{"formula": "indium zinc oxide (amorphous, 5 In per 1 Zn)", "case": "O atom (bonded to 2 In and 1 Zn; 2.88 Å from the defect) at an O vacancy (charge 0; the missing O was bonded to 2 In and 1 Zn; nearest metals In at 1.2 Å, In at 2.1 Å, Zn at 2.2 Å, Zn at 3.1 Å and In at 3.4 Å)", "xc": "HSE06 on r2SCAN geometries", "remark": "such values missed their lab check; a learned potential made the glass; the sign means little, as η is near 1", "quadrupole coupling C_Q of ¹⁷O [MHz]": -4.24}
{"formula": "indium gallium oxide (amorphous, 1 In per 1 Ga)", "case": "O atom (neighbours In at 2.05 Å (which has 4 O), In at 2.16 Å (5 O), In at 2.31 Å (6 O), In at 2.35 Å (6 O); 2.18 Å from the defect) at an O vacancy (charge +2; the missing O was bonded to 3 In and 1 Ga; nearest metals In at 2.4 Å, In at 2.4 Å, Ga at 2.5 Å, In at 2.6 Å and Ga at 3.1 Å)", "xc": "HSE06 on r2SCAN geometries", "remark": "such values missed their lab check; a learned potential made the glass; includes a lasting rearrangement of the glass", "quadrupole coupling C_Q of ¹⁷O [MHz]": 1.79, "field-gradient asymmetry η": 0.64}
{"formula": "amorphous In-Zn oxide (In:Zn = 1:2)", "case": "O atom (bonded to 4 Zn at 1.90 to 1.98 Å), defect-free, quenched sample 5", "xc": "HSE06 on r2SCAN geometries", "remark": "such values missed their lab check; a learned potential made the glass", "quadrupole coupling C_Q of ¹⁷O [MHz]": 2.00}
{"formula": "glassy InGaZnO4", "case": "O atom (bonded to 1 In and 3 Zn; 3.85 Å from the defect) at an O vacancy with one H 3.4 Å away (charge -1; as H on metal; the missing O was bonded to 3 In and 1 Ga; the metals nearest to the vacant site are Ga at 1.5 Å, Zn at 1.9 Å, Ga at 2.2 Å, Zn at 3.2 Å and Ga at 3.3 Å)", "xc": "HSE06 on r2SCAN geometries", "remark": "such values missed their lab check; a learned potential made the glass; metals trap two of the electrons, and in HSE06 such forms are almost never as stable as charge +1", "quadrupole coupling C_Q of ¹⁷O [MHz]": 1.43}
{"formula": "gallium zinc oxide (amorphous, 5 Ga per 1 Zn)", "case": "O atom (bonded to 3 Ga; 2.67 Å from the defect) at an O vacancy (charge 0; the missing O was bonded to 2 Ga and 1 Zn; nearest metals Ga at 1.6 Å, Ga at 1.7 Å, Zn at 2.6 Å, Ga at 3.0 Å and Ga at 3.3 Å)", "xc": "LAK on r2SCAN geometries", "remark": "such values missed their lab check; a learned potential made the glass", "quadrupole coupling C_Q of ¹⁷O [MHz]": 4.43}
{"formula": "indium gallium oxide (amorphous, 1 In per 5 Ga)", "case": "O atom (bonded to 2 Ga at 1.81 to 1.82 Å), defect-free quenched configuration #8", "xc": "HSE06 on r2SCAN geometries", "remark": "such values missed their lab check; a learned potential made the glass; the sign means little, as η is near 1", "quadrupole coupling C_Q of ¹⁷O [MHz]": -5.21}
{"formula": "amorphous In-Ga oxide (In:Ga = 1:2)", "case": "O atom (bonded to 1 In and 2 Ga at 1.87 to 2.18 Å), defect-free, quenched sample 5", "xc": "DFT-r2SCAN", "remark": "such values missed their lab check; a learned potential made the glass", "quadrupole coupling C_Q of ¹⁷O [MHz]": 4.91, "field-gradient asymmetry η": 0.34}
{"formula": "a-In–Ga–Zn–O with cation ratio In:Ga:Zn = 3:2:1", "case": "O atom (bonded to 4 In; 3.01 Å from the defect) at interstitial H (charge +1; as a hydroxyl; nearest metals In at 2.3 Å, In at 2.5 Å, In at 2.6 Å, Zn at 2.7 Å and In at 2.8 Å)", "xc": "LAK on r2SCAN geometries", "remark": "such values missed their lab check; a learned potential made the glass", "quadrupole coupling C_Q of ¹⁷O [MHz]": -1.43}
{"formula": "indium zinc oxide (amorphous, 1 In per 5 Zn)", "case": "O atom (bonded to 1 In and 3 Zn; 3.16 Å from the defect) at an O vacancy (charge +2; the missing O was bonded to 4 Zn; nearest metals Zn at 2.1 Å, Zn at 2.4 Å, Zn at 2.5 Å, Zn at 3.1 Å and Zn at 3.2 Å)", "xc": "HSE06 on r2SCAN geometries", "remark": "such values missed their lab check; a learned potential made the glass; includes a lasting rearrangement of the glass", "quadrupole coupling C_Q of ¹⁷O [MHz]": 4.80}
{"formula": "gallium zinc oxide (amorphous, 1 Ga per 1 Zn)", "case": "O atom (bonded to 2 Ga and 1 Zn; 3.99 Å from the defect) at interstitial H (charge -1; as a hydroxyl; nearest metals Ga at 2.5 Å, Zn at 2.6 Å, Zn at 2.8 Å, Zn at 2.8 Å and Ga at 3.1 Å)", "xc": "HSE06 on r2SCAN geometries", "remark": "such values missed their lab check; a learned potential made the glass; metals trap two of the electrons; includes a lasting rearrangement of the glass", "quadrupole coupling C_Q of ¹⁷O [MHz]": 4.74}
{"formula": "a-In–Ga–Zn–O with cation ratio In:Ga:Zn = 1:3:6", "case": "O atom (bonded to 1 Ga and 2 Zn at 1.83 to 1.97 Å) (the lower in coupling of 2 such), defect-free quenched configuration #8", "xc": "DFT-r2SCAN", "remark": "such values missed their lab check; a learned potential made the glass", "quadrupole coupling C_Q of ¹⁷O [MHz]": 4.18, "field-gradient asymmetry η": 0.66}
{"formula": "amorphous In-Zn oxide (In:Zn = 1:1)", "case": "O atom (bonded to 4 In; to 3 In without the defect; 3.09 Å from the defect) at interstitial H (charge -1; as H on metal; nearest metals Zn at 1.7 Å, In at 1.9 Å, Zn at 2.9 Å, Zn at 3.3 Å and Zn at 3.4 Å)", "xc": "LAK on r2SCAN geometries", "remark": "such values missed their lab check; a learned potential made the glass; usually not the lowest form at this charge; includes a lasting rearrangement of the glass", "quadrupole coupling C_Q of ¹⁷O [MHz]": 2.32}